Calculated properties

With DFT-r2SCAN, we obtain for Sr2CuIO6 (I4/m) an avg. Bader vol. (Sr) of 16.2 Å^3, an avg. Bader vol. (Cu) of 9.4 Å^3, an avg. Bader vol. (I) of 9.3 Å^3 and an avg. Bader vol. (O) of 12.9 Å^3. With r²SCAN+rVV10, we obtain for Hg3MnTe4 (P-43m) an avg. Bader vol. (Hg) of 29.7 Å^3, an avg. Bader vol. (Mn) of 17.7 Å^3 and an avg. Bader vol. (Te) of 40.9 Å^3. Calculations on NbBr2F2 (Immm) with r²SCAN+rVV10 yield an avg. Bader vol. (Nb) of 11.8 Å^3, an avg. Bader vol. (Br) of 31.4 Å^3 and an avg. Bader vol. (F) of 15.8 Å^3. Calculations on barium ytterbium tantalum oxide (Ba2YbTaO6) (Fm-3m) with DFT-r2SCAN yield an avg. Bader vol. (Ba) of 22.6 Å^3, an avg. Bader vol. (Yb) of 11.7 Å^3, an avg. Bader vol. (Ta) of 8.8 Å^3 and an avg. Bader vol. (O) of 13.7 Å^3. With DFT-r2SCAN, we obtain for ScNbH4 (P4/mmm) an avg. Bader vol. (Sc) of 10.2 Å^3, an avg. Bader vol. (Nb) of 15.1 Å^3 and an avg. Bader vol. (H) of 6.2 Å^3. With DFT-r2SCAN, we obtain for Au2ZnGa8 (C2/m) an avg. Bader vol. (Au) of 24.1 Å^3, an avg. Bader vol. (Zn) of 13.2 Å^3 and an avg. Bader vol. (Ga) of 18.1 Å^3. With r²SCAN+U, we obtain for Fe3P6O20 (C2221) an avg. Bader vol. (Fe) of 8.1 Å^3, an avg. Bader vol. (P) of 2.8 Å^3 and an avg. Bader vol. (O) of 16.7 Å^3. With DFT-r2SCAN, we obtain for thallium zinc chromium selenide (TlZnCrSe3) (P21/m) an avg. Bader vol. (Tl) of 31.3 Å^3, an avg. Bader vol. (Zn) of 13.0 Å^3, an avg. Bader vol. (Cr) of 11.2 Å^3 and an avg. Bader vol. (Se) of 30.1 Å^3. Calculations on SmRh2 intermetallic (Fd-3m) with DFT-r2SCAN yield an avg. Bader vol. (Sm) of 17.1 Å^3 and an avg. Bader vol. (Rh) of 18.4 Å^3. Calculations on V6WCr intermetallic (Cmmm) with DFT-r2SCAN yield an avg. Bader vol. (V) of 12.1 Å^3, an avg. Bader vol. (W) of 20.6 Å^3 and an avg. Bader vol. (Cr) of 14.3 Å^3. Calculations on Hf2Fe5SiB2 (P4/mbm) with DFT-r2SCAN yield an avg. Bader vol. (Hf) of 11.8 Å^3, an avg. Bader vol. (Fe) of 11.5 Å^3, an avg. Bader vol. (Si) of 13.9 Å^3 and an avg. Bader vol. (B) of 8.8 Å^3. With DFT-r2SCAN, we obtain for Pd8Ga2Sn intermetallic (Immm) an avg. Bader vol. (Pd) of 16.6 Å^3, an avg. Bader vol. (Ga) of 11.7 Å^3 and an avg. Bader vol. (Sn) of 15.2 Å^3. With DFT-r2SCAN, we obtain for Cr2NiPd9 intermetallic (P4/mmm) an avg. Bader vol. (Cr) of 10.6 Å^3, an avg. Bader vol. (Ni) of 11.2 Å^3 and an avg. Bader vol. (Pd) of 15.7 Å^3. Calculations on CrIr2Al8 (Immm) with DFT-r2SCAN yield an avg. Bader vol. (Cr) of 17.9 Å^3, an avg. Bader vol. (Ir) of 37.5 Å^3 and an avg. Bader vol. (Al) of 8.7 Å^3. With DFT-r2SCAN, we obtain for Sr6Ag2Zn (Fmmm) an avg. Bader vol. (Sr) of 32.0 Å^3, an avg. Bader vol. (Ag) of 48.8 Å^3 and an avg. Bader vol. (Zn) of 49.4 Å^3. Calculations on CrPd12Au3 (P4/mmm) with DFT-r2SCAN yield an avg. Bader vol. (Cr) of 10.5 Å^3, an avg. Bader vol. (Pd) of 15.3 Å^3 and an avg. Bader vol. (Au) of 17.2 Å^3. Calculations on MgRhAgIn intermetallic (F-43m) with DFT-r2SCAN yield an avg. Bader vol. (Mg) of 5.7 Å^3, an avg. Bader vol. (Rh) of 23.7 Å^3, an avg. Bader vol. (Ag) of 20.6 Å^3 and an avg. Bader vol. (In) of 17.9 Å^3. With r²SCAN+rVV10, we obtain for barium strontium yttrium sulfide (Ba2SrYS4) (P2/m) an avg. Bader vol. (Ba) of 27.3 Å^3, an avg. Bader vol. (Sr) of 18.4 Å^3, an avg. Bader vol. (Y) of 15.9 Å^3 and an avg. Bader vol. (S) of 32.8 Å^3. With DFT-r2SCAN, we obtain for Y3PtAu2In3 intermetallic (P-62m) an avg. Bader vol. (Y) of 15.9 Å^3, an avg. Bader vol. (Pt) of 26.0 Å^3, an avg. Bader vol. (Au) of 30.3 Å^3 and an avg. Bader vol. (In) of 22.5 Å^3. With DFT-r2SCAN, we obtain for Y11In9Ga4 intermetallic (Cmmm) an avg. Bader vol. (Y) of 18.2 Å^3, an avg. Bader vol. (In) of 32.8 Å^3 and an avg. Bader vol. (Ga) of 26.5 Å^3. With r²SCAN+U, we obtain for BiCo2BP2O10 (P21/m) an avg. Bader vol. (Bi) of 19.3 Å^3, an avg. Bader vol. (Co) of 9.6 Å^3, an avg. Bader vol. (B) of 1.2 Å^3, an avg. Bader vol. (P) of 2.7 Å^3 and an avg. Bader vol. (O) of 13.0 Å^3. Calculations on ZrPd9Bi2 (P4/mmm) with DFT-r2SCAN yield an avg. Bader vol. (Zr) of 12.4 Å^3, an avg. Bader vol. (Pd) of 16.8 Å^3 and an avg. Bader vol. (Bi) of 19.1 Å^3. With r²SCAN+rVV10, we obtain for strontium calcium zinc antimonide (SrCaZnSb2) (Cmc21) an avg. Bader vol. (Sr) of 21.8 Å^3, an avg. Bader vol. (Ca) of 14.3 Å^3, an avg. Bader vol. (Zn) of 18.7 Å^3 and an avg. Bader vol. (Sb) of 45.7 Å^3. With DFT-r2SCAN, we obtain for Ag6In2Al intermetallic (C2/c) an avg. Bader vol. (Ag) of 19.3 Å^3, an avg. Bader vol. (In) of 19.4 Å^3 and an avg. Bader vol. (Al) of 11.4 Å^3.